Computed values

formula	space group	case	functional	remark	result
diffusion of the interstitial N along the coincidence interface of RuAl(110) with Ti(0001)	-	matched at 10:18 surface cells, rotated by 5.3°, Ti strained by -2.2% and -4.2%	RPBE	the same calculation in r2SCAN missed its lab check; an idealized interface; the defect probably lies lower away from the interface	segregation energy referenced to the identical defect in bulk RuAl (negative values favor segregation) -2.32 eV
Fe substituting for Zr in free-standing monolayer 1T-ZrSe₂	-	-	rev-vdW-DF2	such values missed their lab check	(−/2−) charge transition level above the VBM 0.66 eV; (−/2−) charge transition level below the CBM -0.21 eV; vacuum-aligned ε(-1/-2) -5.10 eV
amorphous indium gallium oxide (In:Ga = 1:5 in atomic ratio) with interstitial oxygen	-	at a site where it rests at charge 0 as a peroxide ion, with O bonded to Ga at 2.00 Å, Ga at 2.02 Å, and O bonded to Ga at 1.86 Å, In at 2.52 Å, Fermi level at the conduction band minimum, against ½O2	DD-PBE0	a learned potential made the glass; not checked against measurements, and a related check on crystals missed; one site in one model; includes a lasting rearrangement of the glass	defect formation energy, q = -2 -2.66 eV
isolated Sb adatom on Pd(100)	-	-	RPBE	not checked against measurements; the slab's magnetism may be an artefact	adatom adsorption energy E_ads (gas-phase atom as zero, negative if bound) -4.488 eV
alpha-quartz GeO₂	P3₁21, trigonal	zirconium interstitial, in the lowest form on its migration path	r2SCAN meta-GGA	not checked against measurements	lowest principal value of the defect elastic dipole, q = +2, Fermi energy at the valence-band maximum (expansion positive) 2.0 eV; middle eigenvalue of the elastic dipole tensor, charge state +2, EF at the valence band maximum (positive for lattice expansion) 4.9 eV; elastic dipole tensor, max. principal value (q = +2, EF at VBM, > 0 for expansion) 11.7 eV
Al(CH₃)₂Cl* → Al(CH₃)Cl* + CH₃* on F-precovered (9.8 nm⁻²) Al/Ir-terminated IrAl(110)	-	1.02 nm² cell	optB88-vdW//rev-vdW-DF2	the same calculation in rev-vdW-DF2 missed its lab check on clean surfaces' barriers; the surface itself rearranges; the layer rearranges into a higher form than its reference, and a lower one may exist; an adsorbed state may be short-lived; it may split as it lands; the layer has a lower arrangement that the search missed; the barrier may be too high, as the path starts above the reactants' lowest state; the saddle has no imaginary mode on a rigid slab; the search may have missed a lower arrangement of the layer; may include a further rebuilding of the surface; an earlier saddle may be higher; further bonds break past the saddle	energy barrier for the surface reaction from the adsorbed initial state 0.47 eV
non-crystalline Ga₂O₃	-	one Kr atom, at one cell's bottleneck, in a ring of 6 Ga and 6 O atoms, centred 1.16 Å from the nearest atom of the undisturbed glass, closest contact Kr to O 2.64 Å	r2SCAN+rVV10	not checked against measurements; a learned potential made the glass; bonds of the glass change; a lower path may be missing	energy barrier for permeation from the gas phase to the highest saddle point on the most favourable path through the glass 5.56 eV; overall diffusion barrier along the optimal minimum-energy path (MEP) through the glass, referenced to the lowest-energy site 5.09 eV; zero-point vibrational energy correction to the permeation barrier height 0.02 eV
WSi₂	-	(4 3 1̄) face, C11b structure, unreconstructed, vicinal to (110), third lowest-energy edge termination in PBEsol at midway chemical potentials, whose least coordinated atom is W with 5 neighbours, with 1 fewer Si atom per period than the crystal and its terraces would have	DFT (PBEsol)	not checked against measurements	E_surf (chemical potentials midway between the pure elements' limits) 3.0 J/m2